DFT results

Calculations on LaRuRh2B in P4/mmm (on the lattice of ScRuRh2B) with DFT (PBEsol) yield a ρ(300 K) of 12.7 μΩ·cm.